DFT results

When Li5Ga2C12 (space group P-3m1) is calculated with r2SCAN+rVV10, the formation energy from the elements is -0.08 eV atom⁻¹.

We ran r²SCAN on gadolinium magnesium aluminum oxide (GdMgAlO$_4$) (space group P2$_1$/c) (remark: the magnetic order is undecided) and found that its largest atom-resolved magnetic moment is 6.87 μB, its spontaneous magnetization is 0.00 T and its E(lowest non-FM order) − E(FM) is 0.0 meV per magnetic atom.